[rev-vdW-DF2 with HSE06 band edges] ordered Mg0.75Cd0.25Te (P-43m), sodium incorporated on the magnesium sublattice, ordered alloy, elemental reference states for all atomic chemical potentials (remark: not checked against measurements): defect formation enthalpy with the Fermi energy at midgap = 0.94 eV, q minimizing the formation energy E_f(q) at EF = Eg/2 above the VBM = -1 e
[RPBE on rescaled rev-vdW-DF2 geometries] diffusion of O toward the bulk at the Si/Ti-terminated TiSi(210) surface, axes b < c < a, 1.0 O atoms/nm², from its most stable site up to 2.15 Å deep to that 2.15 to 4.3 Å deep (remark: not checked against measurements; a host atom moved far off its site): overall barrier height excluding zero-point energy = 1.09 eV
[DFT-HSE06] O vacancy near the interface of HfO2/SiO2 on Si(001) (model 2), within amorphous SiO2, 0.6 Å from interface 3 (second SiO2/HfO2 boundary), site bound to 1 Hf + 1 Si (remark: one site in one model): net spin polarization N↑ − N↓ in charge state +1 = 1 μ_B, shortest interatomic distance across the vacant site, Si-Hf, for charge state q = +1 = 3.54 Å, largest local magnetic moment by Hirshfeld analysis, on Si, charge state +1 = 0.54 μ_B
[r²SCAN-D4//ωB97X-D3(BJ)] the gas-phase dissociative electron attachment e⁻ + LaH(NEtMe)2 → LaH(NEtMe)⁻ + NEtMe (remark: not checked against measurements): thermodynamic threshold (T = 0 K) = 2.81 eV
[DFT-r2SCAN] Mo (Im-3m), ordered alloy with Fe on 1 of 16 Mo sites, neutral Mo15Fe cell of symmetry Pm-3m, in tension along [100], other stresses relaxed: strain energy at 12.5% tensile strain = 203.2 meV/atom, strain energy at 13.8% tensile strain = 234.3 meV/atom, strain energy at 15% tensile strain = 264.2 meV/atom
[DFT-HSE06] bixbyite In2O3, complex of hydrogen in an interstitial position and a native oxygen interstitial, total magnetization (μB): 0 for q = +1, 1 for q = 0, metastable minimum for q = +1 (remark: a lower electronic state was found; one charge is never the lowest (negative U); from an extrapolated curve; such values missed their lab check): Franck–Condon relaxation energy in charge state 0 after a vertical transition from charge state +1 = 3.92 eV
[r²SCAN+rVV10] Be-Sn co-doped h-BN-like GaN (8.33% Be, 8.33% Sn of cation sites), constrained to be planar, zero external stress, random alloy modelled by one Ga40Be4Sn4N48 SQS: effective coordination number around N = 3.3, mean bond length around N = 1.915 Å
[r²SCAN+rVV10] α-cristobalite SiO2(101) surface with 4.9 single silanol groups per nm², band of the rock of CH3 bonded to O (4 modes per cell) at the reacting site after the step O-Hf(OMe)3* → O-HfH(OMe)2* + H2C=O (earlier: Hf(OMe)4 monomer binds at O-H and loses OMe as MeOH), slab model with a cell area of 1.6 nm² (remark: such values missed their lab check in r2SCAN+rVV10; the product may have lower forms): harmonic vibrational frequency (intensity-weighted average) = 1178 cm-1, ω_harm (D in place of H) = 910 cm-1
[r²SCAN on r²SCAN+rVV10 geometries] (111)-oriented TiN with one NH on every N site of the next growth layer, C atom (bonded to 2 H, C and Al; one of 3 alike) of intact adsorbed AlEt3, adsorbed at a surface density of 1.08 × 10¹⁴ per cm² (remark: an idealized termination): C Bader charge (ground state) = -0.61 e, spread of the C 1s initial-state shifts across like atoms (highest minus lowest) = 0.09 eV
[r²SCAN+rVV10] β-Si3N4(10-10) surface terminated with 4.5 NH2 and 4.5 NH per nm², gain peak (mostly the scissor of NH2 bonded to Si) in the infrared difference spectrum (after less before, reacting groups only, field normal to the surface, 20 cm-1 line width) of the step N-H* + SiMe3(NMe2) → N-SiMe3* + HNMe2, slab model with a cell area of 1.3 nm² (remark: such values missed their lab check in r2SCAN+rVV10; the product may have lower forms): band position (harmonic approximation) = 1607 cm-1
[rev-vdW-DF2 on r²SCAN+rVV10 geometries] GeS2 with an amorphous structure, reaction S-S + CH3OH → S-OCH3 + H-S of one molecule with one S-S bond, one 2.06 Å S–S bond picked for a low transition state, attacked S bonded to 1 S and 1 Ge, leaving S bonded to 1 S and 1 Ge at 100° to the bond (remark: not checked against measurements; a learned potential made the glass): encounter complex energy relative to the infinitely separated molecule and glass = -0.61 eV
[DFT-r2SCAN] Au (Fm-3m), under (111)[1-10] shear, all other stress components relaxed: G (small strain) = 12.5 GPa
[PBEsol on HSE06 geometries] m-ZrO2, sulfur incorporated on the oxygen sublattice, charge +1, spin 1/2, on the O site with 3 Zr at a mean 2.09 Å, about C1 symmetry, nucleus: Zr with 6 O at 2.07 to 2.20 Å and 1 S at 2.47 Å, 2.47 Å from the atom with the most spin (remark: this charge is never the stable one; the isotropic part is numerically unsure by about 3 MHz; the isotropic part lacks core polarization): ⁹¹Zr isotropic hyperfine coupling constant = 6.63 MHz
[TASK] model 3 of the SiO2/Si(001) interface, Si dangling bond (backed by three Si, a centre of the Pb family) with Al in place of the Si near the interface, 0.9 Å on the silicon side of interface no. 1 (remark: one site in one model; shallow levels aren't counted): q for all EF within the Si band gap = 0.00 e
[HSE06 (partly with r²SCAN force constants) + T-matrix and Boltzmann transport] 4H-SiC, palladium incorporated on the carbon sublattice, 4H structure, uncharged defect at the h site of the C sublattice, mean over all directions (remark: the same calculation in r2SCAN missed its lab check; rough, as it's largely extrapolated to long waves; from a small supercell, whose images affect the defect strongly): κ_lat(300 K) at a defect concentration of 1×10²¹ cm⁻³ = 45.5 W/m-K
[r²SCAN + T-matrix and Boltzmann transport] wurtzite BeO (P63mc), C on Be's site, charge -2, C relaxed off the site, like an interstitial beside a vacancy, no free-carrier scattering, 1e20 defects/cm³, averaged over directions (remark: this method missed its lab check on dopants that give free carriers; the defect's scattering is probably a little low): thermal conductivity (lattice part, 200 K) = 166 W/m-K, thermal conductivity (lattice part, 400 K) = 102 W/m-K, thermal conductivity (lattice part, 600 K) = 77.3 W/m-K